Calculated properties

formula	symmetry	theory	formation enthalpy [eV/atom]
Ti$_{3}$MoIn$_{2}$	P4/mmm	PBEsol	-0.25